Computed values

Crystal	System	Theory	Remark	Result
α-cristobalite SiO2(101) with a single-silanol surface concentration of 4.9 × 10¹⁴ cm⁻²	reaction O-Sc(C5H5)2* + H2O → O-Sc(C5H5)(OH)* + CpH (co-reactant's ligand exchange; following O-H* + ScCp3 → O-Sc(C5H5)2* + CpH; the grafted Sc is bonded to one O and one OH of the surface), 1.63 nm² supercell	r2SCAN+rVV10	-	E_HOMO (slab, vs. vacuum, before reaction) -5.50 eV; vacuum-referenced LUMO level of the slab prior to the reaction -1.95 eV; Δμz per cell at the TS relative to the surface before reaction (z along the outward normal) 0.55 e Å; transition-state Hirshfeld charge of the reacting scandium atom 0.88 e
Si(100)-(2×1), with one H on each dimer atom	reaction Si-H* + SiH2(NHtBu)2 → Si-NHtBu* + SiH3(NHtBu) (ligand's swap with surface hydrogen), 1.18 nm² cell	r2SCAN+rVV10	its k-points omit Γ, so the gap may be too wide	E_HOMO (slab, vs. vacuum, before reaction) -5.26 eV; vacuum-referenced LUMO level of the slab prior to the reaction -3.56 eV; highest occupied level of the slab relative to the vacuum level after the reaction and removal of any gaseous product -4.79 eV
β-Si3N4(0001) functionalized with 6.0 NH2 and 6.0 NH per square nanometer	reaction N-AlMeCl* + N2H4 → N-AlCl(NHNH2)* + CH4 (co-reactant's ligand exchange; following N-H* + AlMe2Cl → N-AlMeCl* + CH4; the grafted Al is bonded to one N and two NH2 of the surface), 1.50 nm² supercell	r2SCAN+rVV10	-	highest occupied level of the slab relative to the vacuum level after the reaction and removal of any gaseous product -4.56 eV; E_LUMO − E_vac of the slab after reaction, with any gaseous byproduct removed -0.73 eV; μ_after − μ_before for the surface in this step (per cell, outward component, without any gaseous product) 0.23 e Å